First-principles data

With HSE, we obtain for monoclinic CuNiO<sub>2</sub> [C2/m, #12] a formation enthalpy of -1.1 eV atom⁻¹. With r²SCAN+rVV10, we obtain for rhombohedral Sc<sub>2</sub>Te<sub>2</sub>S [R-3m, #166] a volume per atom of 26 Å^3/atom. With r²SCAN+rVV10, we obtain for monoclinic NH<sub>4</sub>CrCl<sub>3</sub> [Cc, #9] a volume per atom of 14 Å^3/atom. With r²SCAN, we obtain for orthorhombic TaFe<sub>2</sub>B<sub>4</sub> [Immm, #71] a formation enthalpy of -0.4 eV atom⁻¹. With r²SCAN+U, we obtain for triclinic Zn<sub>3</sub>FeO<sub>4</sub> [P1, #1] a maximum local magnetic moment of 3.25 μB, a magnetisation μ<sub>0M</sub> of 0.00 T, a magnitude of the spin polarisation of the Fermi-level density of states of 0.00 % and an energy change from FM to the most stable non-FM ordering of -106 meV per magnetic atom. Calculations on a (11-20)-oriented rhombohedral Ta<sub>2</sub>Mn<sub>3</sub>Al surface [R-3m, #166] with r²SCAN yield a surface energy of 2.5 J m⁻². With r²SCAN, we obtain for orthorhombic HfNbSi<sub>2</sub> [Pmmn, #59] a net spin moment of 0.0 μ_B/atom. Calculations on tetragonal BaMgGeTe<sub>4</sub> [I-4, #82] with r²SCAN+rVV10 yield a net spin moment of 0.0 μ_B/atom. With r²SCAN+rVV10, we obtain for orthorhombic In<sub>2</sub>GeSe<sub>5</sub> [Cmc2<sub>1</sub>, #36] a net spin moment of 0.0 μ_B/atom. Calculations on monoclinic CaBe<sub>5</sub>P<sub>4</sub> [P2<sub>1</sub>/c, #14] with diffusion Monte Carlo on cohesion (with LDA's fixed nodes) yield a DMC cohesive energy of 3.73 eV atom⁻¹. With an optimally tuned hybrid (PBE-based, with a spin-orbit correction), we obtain for magnesium scandium selenide spinel a theoretical E<sub>g</sub>^dir − E<sub>g</sub> (optimally tuned hybrid) of 0.00 eV. With r²SCAN, we obtain for the (11-24) face of hexagonal chromium arsenide (CrAs) [P6<sub>3</sub>/mmc, #194] a surface energy of 1.3 J m⁻². Calculations on trigonal BaHgGe<sub>2</sub>O<sub>6</sub> [P-31m, #162] with r²SCAN yield a formation enthalpy of -1.7 eV atom⁻¹. With r²SCAN, we obtain for monoclinic NaCaFe<sub>2</sub>Te<sub>4</sub> [P2/m, #10] a density of 5.28 g/cc, an energy relative to the most stable decomposition products of 172 meV per atom and a cohesive energy of 3.29 eV atom⁻¹. Calculations on orthorhombic Zn<sub>3</sub>TiO<sub>5</sub> [Pmn2<sub>1</sub>, #31] with r²SCAN yield a formation enthalpy of -2.2 eV atom⁻¹. With r²SCAN+U, we obtain for CuZnO2 [C2/m] a net spin moment of 0.0 μ_B/atom.